{"formula": "KAt", "sg": "Fm-3m, #225", "case": "(110) facet, 12.7 Å film", "xc": "r²SCAN+D3(BJ)-ATM", "E_vac − E_CBM [eV]": 1.89}
{"formula": "Sn4Ge4Se5Te3", "sg": "Pm, #6", "case": "nanosheet, 1 layer", "xc": "r²SCAN+rVV10", "remark": "doubtful", "E_vac − E_CBM [eV]": 3.61}